1. Zr2AgAl2 [P4/mbm]: hybrid DFT (HSE06) density of states N(E) averaged over approximately EF ± 0.2 eV 0.302 states/eV per atom
2. AgGa3As2S2 [P-4m2]: BLYP (remark: without LO-TO splitting) highest phonon wavenumber at q = 0 (without LO–TO splitting) 296 cm-1
3. TiGeO4 [I41/a]: DFT (PBEsol) (remark: without LO-TO splitting) highest phonon wavenumber at q = 0 (without LO–TO splitting) 789 cm-1
4. TiMo3CN3 [Pm-3m]: DFT (PBEsol) (remark: without LO-TO splitting) highest phonon wavenumber at q = 0 (without LO–TO splitting) 521 cm-1
5. Zr3N2 [R-3m], +1.2% uniaxial strain along [1-100]: DFT (PBEsol) volume 14.3 Å^3/atom
6. BeZnBr4 [I222]: rVV10 bulk modulus 13 GPa
7. CdHg6Se5Te2 [R3m]: DFT (PBEsol) (remark: without LO-TO splitting) highest phonon wavenumber at q = 0 (without LO–TO splitting) 186 cm-1
8. BaSrAg2S2Se [Cm], under an applied pressure of 1 GPa: hybrid DFT (HSE06) calculated smallest direct gap 1.984 eV
9. Au2BrI [P-421m], -1% uniaxial strain parallel to [110]: r2SCAN+D3(BJ) volume 29.8 Å^3/atom
10. K2Li2HfTe4 [C222]: DFT (PBEsol) formation energy from the elements -0.95 eV atom⁻¹
11. Tl2AsPF8 [C2]: DFT (r2SCAN) conduction-band effective mass 1.38 mₑ
12. ScPt5S [P4/mmm]: hybrid DFT (HSE06) formation energy from the elements -0.71 eV atom⁻¹
13. zinc tin diarsenide [P-4m2]: DFT (r2SCAN) (remark: without LO-TO splitting) highest phonon wavenumber at q = 0 (without LO–TO splitting) 234 cm-1
14. MnGe [P6/mmm], on the lattice of MnSn: DFT (r2SCAN) (remark: without LO-TO splitting) highest phonon wavenumber at q = 0 (without LO–TO splitting) 289 cm-1
15. VMoF6 [R-3], +1.5% uniaxial strain parallel to [11-20]: DFT (r2SCAN) volume 13.3 Å^3/atom
16. K2YRuO6 [Fm-3m]: DFT (PBEsol) (remark: without LO-TO splitting) highest phonon wavenumber at q = 0 (without LO–TO splitting) 806 cm-1
17. CsH2I [Pmmn]: G0W0+BSE ground-state direct-exciton binding energy 1.087 eV, lowest bright exciton energy 5.467 eV, n_BSE(589 nm) 1.782
18. Ca5MgGe2O2 [Imm2]: HISS calculated band gap 0.34 eV
19. Ba2Mn2Ni2Sb3As [C2]: vdW-DF-cx calculated band gap 0.00 eV
20. Cd3Cu [Pmm2], fixed Ag3Cu cell: DFT (PBEsol) density of states N(E) averaged over approximately EF ± 0.2 eV 0.222 states/eV per atom, directionally averaged bare plasma frequency 8.689 eV, direction-averaged ρλ 9.526 10⁻¹⁶ Ω m²
21. SnGeSi [P-3m1]: DFT (LDA) density of states N(E) averaged over approximately EF ± 0.2 eV 0.050 states/eV per atom
22. TaTiSi [I4/mmm]: rev-vdW-DF2 formation energy from the elements -0.56 eV atom⁻¹
23. InSeF [C2/m]: DD-RSH-CAM calculated band gap 2.55 eV
24. HgZn2S3 [R3m]: hybrid DFT (HSE06) calculated smallest direct gap 1.752 eV
25. InB4NAs4 [R3m]: hybrid DFT (HSE06) calculated band gap 1.00 eV
26. NaTlFe2S4 [Cm]: DFT (LDA) (remark: not the ground state; doubtful) formation energy from the elements -0.63 eV atom⁻¹
27. SiB [R3m]: r2SCAN+SOC volume 10.2 Å^3/atom
28. Zr2TiS3H3I3 [Cm]: HSE06+D3(BJ) calculated band gap 1.85 eV
29. AlAsSiSe [P3m1]: HSE06+D3 max. Γ phonon freq. (computed cell) 506.9 cm-1
30. Li2BaBiP [I4mm]: PET-OMat-S (machine-learned potential) Hill shear modulus 31.70 GPa, Hill-averaged Young's modulus 73.30 GPa, single-crystal elastic constant C11 84.69 GPa, single-crystal elastic constant C12 16.90 GPa, single-crystal elastic constant C13 4.75 GPa, single-crystal elastic constant C33 97.48 GPa
31. cadmium orthostannate [C2/m]: hybrid DFT (HSE06) calculated smallest direct gap 1.984 eV
32. Al2NP [P-4m2]: hybrid DFT (HSE06) calculated smallest direct gap 2.593 eV, hole effective mass mh* harmonically averaged over directions 0.471 mₑ, Hill shear modulus 69.79 GPa, Hill-averaged Young's modulus 178.3 GPa, single-crystal elastic constant C11 249.4 GPa, single-crystal elastic constant C12 74.23 GPa